DFT results

With BEEF-vdW, we obtain for LiIrTe2 (P-3m1, trigonal) (sheared by +2.25% between the [11-20] and [1-100] axes) a lowest optical phonon frequency at Γ (imaginary shown as negative) of 136.3 cm⁻¹.
Calculations on Ba3SrO3 (R3m, rhombohedral) with HSE06 yield a Γ-point frequency of the computational cell's topmost phonon branch of 336.9 cm⁻¹ and an enthalpy of mixing ΔH_mix from the P-43m end members Ba4O3 and Sr4O3 of 6.891 meV/atom.
Calculations on RbZnInBr6 (P312) with HSE06 yield a θD^el of 126.2 K.
Calculations on BaSrSn2N4 (I-4, tetragonal) with HSE06 (remark: doubtful: it includes the strain energy of another functional's geometry) yield an enthalpy of mixing ΔH_mix from the I-42d end members BaSnN2 and SrSnN2 of 10.83 meV/atom.